First-principles data

Formula & Symmetry & Case & Theory & Remark & Highest Γ-point phonon frequency [1/cm] \\
\hline
Bi2SbS & #166 & - & optB88-vdW & without LO-TO splitting & 162 \\
Hg2SiSeS3 & #1 & - & PET-OMAD-S (machine-learned potential) & without LO-TO splitting & 499 \\
YKS2 & #166 & (11-20) plane strained biaxially by -1% & WC & without LO-TO splitting & 276 \\
TiTe & #62 & - & r2SCAN & without LO-TO splitting & 250 \\
Ru5TaSi4 & #123 & - & HSEsol & without LO-TO splitting & 478 \\
InTi5 & #189 & (0001) plane strained biaxially by +0.5% & PBEsol & without LO-TO splitting & 249 \\
Ni2Nb3 & #139 & - & HSE06 & without LO-TO splitting & 238 \\
Ba2CsO6At & #148 & - & HSE06 & without LO-TO splitting & 663 \\